cubic GaCoMo (F4̄3m), vanadium at the molybdenum position, 1/8 substitution | PBEsol+DMFT | largest local d moment surviving at long times in the paramagnet 0.092 μB | highest instantaneous on-site magnetic moment of the d electrons 1.901 μB
infinite-layer NiLaO₂, magnesium at the nickel position (Mg_{Ni}), 1/8 substitution | PBEsol+DMFT | largest local d moment surviving at long times in the paramagnet 0.903 μB | highest instantaneous on-site magnetic moment of the d electrons 1.094 μB
trigonal VNbI₆ (P3̄1m) | PBEsol+DMFT | largest local d moment surviving at long times in the paramagnet 2.855 μB | highest instantaneous on-site magnetic moment of the d electrons 3.051 μB
tetragonal Al₃InRh₄ (P4/mmm) | PBEsol+DMFT | largest local d moment surviving at long times in the paramagnet 0.055 μB | highest instantaneous on-site magnetic moment of the d electrons 1.125 μB | quasiparticle mass renormalization 1.094
orthorhombic CuBa₂O₃ (Immm), tantalum at the copper position (Ta_{Cu}), 1/5 substitution | PBEsol+DMFT | largest local d moment surviving at long times in the paramagnet 0.758 μB | highest instantaneous on-site magnetic moment of the d electrons 0.918 μB
rhombohedral Ni₂CoFe₂ (R3̄m) | PBEsol+DMFT | largest local d moment surviving at long times in the paramagnet 1.904 μB | highest instantaneous on-site magnetic moment of the d electrons 2.432 μB
monoclinic NbCaSi₂O₇ (C2) | PBEsol+DMFT | largest local d moment surviving at long times in the paramagnet 0.933 μB | highest instantaneous on-site magnetic moment of the d electrons 1.480 μB
cubic HgRh₄La (F4̄3m) | PBEsol+DMFT | largest local d moment surviving at long times in the paramagnet 0.171 μB | highest instantaneous on-site magnetic moment of the d electrons 1.254 μB | quasiparticle mass renormalization 1.252